Crystal	System	Method	Remark	Result
Si3N4/Al0.25Ga0.75N (polar faces)	interstitial H (charge -1; 5.1 Å into the Al0.25Ga0.75N from the interface at the metal face (0001) of Al0.25Ga0.75N; nearest its centre are H at 0.0 Å, Al at 1.8 Å and Ga at 1.9 Å) in a stack	PBEsol on HSE06 geometries	atoms' shifts narrowly missed their lab check; one small model of the interface	defect-induced ΔEB(N 1s) (initial state, one atom 2.4 Å from the defect center, higher of 2 distinct values there) -0.53 eV; mean initial-state Ga 2p core-level shift (CLS) in binding energy due to the defect for 3 atoms at 2.6 Å from its centre -0.34 eV; defect-induced initial-state Ga 2p CLS of a single atom at 3.7 Å from the centre of the defect -0.45 eV; defect-induced initial-state N 1s CLS of a single atom at 3.7 Å from the centre of the defect -0.35 eV; defect-induced initial-state Al 2p CLS of a single atom at 3.7 Å from the centre of the defect -0.49 eV; defect-induced initial-state Ga 2p CLS of a single atom at 3.8 Å from the centre of the defect -0.40 eV
SiO2/GaN (polar faces)	N vacancy (charge +1; 1.3 Å into the GaN from the interface at the Ga face (0001) of GaN; nearest its centre are O at 0.1 Å, Ga at 2.0 Å and Ga at 2.0 Å) in a stack	PBEsol on HSE06 geometries	atoms' shifts narrowly missed their lab check; one small model of the interface; atoms move off their sites	defect-induced N 1s XPS binding energy shift in the initial-state approximation, averaged over the 5 atoms forming the lower-valued of 2 sets located 3.2 Å from the center of the defect 0.43 eV; defect-induced ΔEB(N 1s) (initial state, one atom 3.2 Å from the defect center, higher of 2 distinct values there) 0.56 eV; defect-induced initial-state O 1s CLS of a single atom at 3.2 Å from the centre of the defect 0.61 eV; defect-induced initial-state N 1s CLS of a single atom at 3.3 Å from the centre of the defect 0.39 eV; defect-induced initial-state Si 2p CLS of a single atom at 3.5 Å from the centre of the defect 1.01 eV